First-principles data

Formula  Space group  Method  Vibrational Helmholtz free energy at 50 K [meV atom⁻¹]  Vibrational Helmholtz free energy at 100 K [meV atom⁻¹]  Vibrational Helmholtz free energy at 200 K [meV atom⁻¹]  Vibrational Helmholtz free energy at 298 K [meV atom⁻¹]  Vibrational Helmholtz free energy at 600 K [meV atom⁻¹]  Vibrational Helmholtz free energy at 1000 K [meV atom⁻¹]
MgCr₂O₆  Amm2  r2SCAN+U  81  79  70  55  -24  -181
La₂BiInO₇  Imma  DFT (r2SCAN)  55  53  41  21  -78  -267
K2PtH4  P42/mnm  DFT (r2SCAN)  123  120  106  86  -4  -170
SrS3  P-421m  DFT (r2SCAN)  36  32  13  -15  -146  -377
Mg₄FeO₅  P-1  r2SCAN+U  70  69  64  52  -20  -172
PrPt₃B  P4mm  DFT (r2SCAN)  33  28  6  -26  -167  -413
KLiS  P4/nmm  DFT (r2SCAN)  39  36  21  -4  -124  -340
CuZn₂MnSe₄  I-42m  DFT (r2SCAN)  27  22  -1  -34  -180  -433
SrMg₁₄NiO₁₆  P4/mmm  r2SCAN+U  68  67  61  48  -28  -184
AgScCr₂O₈·2H₂O  P-1  DFT (r2SCAN)  122  120  110  93  10  -148
LaPdGa₆  P4/mmm  DFT (r2SCAN)  25  20  -3  -37  -185  -442
BaAu₂SiTe₄  I222  r2SCAN+rVV10  19  9  -24  -68  -248  -547
Cs₂P₂Se₆  Immm  r2SCAN+rVV10  28  20  -8  -46  -207  -478
Ba₂LaF₆  Immm  DFT (r2SCAN)  34  30  13  -15  -144  -373
rock-salt TiC  Fm-3m  DFT (r2SCAN)  84  83  79  70  8  -128
MoO(PO4)  P4/n  r2SCAN+U+rVV10  93  92  85  73  3  -141
CaMg5P4  P-3m1  DFT (r2SCAN)  43  42  29  8  -100  -301
Ca₆TeSe₅  C2/m  r2SCAN+rVV10  27  23  3  -29  -169  -415
Cs₂LiPO₄  Cmc2₁  DFT (r2SCAN)  69  66  50  27  -78  -271
TaRu₃  Pm-3m  DFT (r2SCAN)  27  24  4  -27  -166  -410
K(HF)(H2PO4)  P21/c  DFT (r2SCAN)  140  138  128  113  40  -102
C₁₀H₁₂S₄  P-1  r2SCAN+rVV10  202  201  194  184  131  23
FrSbBrF₃  P-1  DFT (r2SCAN)  30  23  -5  -43  -202  -471
Sm₂O₂Te  I4/mmm  DFT (r2SCAN)  44  40  22  -5  -127  -347